Calculated properties

AlB2-type ScB₂ by GGA-PBE => mean density of states in a window of roughly ±0.2 eV centred on EF 0.311 states/eV per atom, mean carrier speed at the Fermi energy 5.974 10⁵ m/s
delta-TiH₂, under 2 GPa by r2SCAN meta-GGA => mean density of states in a window of roughly ±0.2 eV centred on EF 0.535 states/eV per atom, mean carrier speed at the Fermi energy 2.024 10⁵ m/s, intraband plasma frequency ωp (isotropic average) 3.034 eV, mean ρ0 × λ over crystal directions 10.62 10⁻¹⁶ Ω m²
RhAl3 (P-6m2) by r2SCAN meta-GGA => mean density of states in a window of roughly ±0.2 eV centred on EF 0.435 states/eV per atom
AlB2-type MgB2 (P6/mmm), at 10 GPa by WC => mean density of states in a window of roughly ±0.2 eV centred on EF 0.228 states/eV per atom, mean carrier speed at the Fermi energy 8.538 10⁵ m/s